According to DFT-r2SCAN, a (110)-oriented La3IrPt surface (C2/m, monoclinic) (8.2 Å film) has an E_surf of 1.00 J/m^2.